Calculated properties

Q: What does HSE06 hybrid DFT give for GaBiO3(001) [Pcca] (9.9 Å thick film)?
A: The computed band gap E_g is 2.89 eV.

Task: estimate the r2SCAN meta-GGA result for NaFrS [Cmcm].
Answer: computed band gap E_g 1.74 eV

Task: estimate the HSE06 hybrid DFT result for GaInAg2Au8 [C2/m].
Answer: computed band gap E_g 0.00 eV

Task: estimate the DFT-LDA result for GaNb(001) [I41/amd] (9.8 Å thick film).
Answer: computed band gap E_g 0.00 eV

Task: estimate the DFT-LDA result for SiTe [Cmc21].
Answer: computed band gap E_g 0.36 eV
Measurements on SiTe (amorphous) find an optical gap of 1.24 eV (mobility edge to mobility edge transition, pump-probe reflectivity).

Q: What does HSEsol give for Zn2AgSc4Mg(11-20) [R-3m] (11.9 Å thick film)?
A: The computed band gap E_g is 0.00 eV.

Q: What does HSE06 hybrid DFT give for Au4Ti(101) [I4/m] (10.1 Å thick film)?
A: The computed band gap E_g is 0.00 eV.

Task: estimate the HSE06 hybrid DFT result for GaAu2Mn [Fm-3m].
Answer: computed band gap E_g 0.00 eV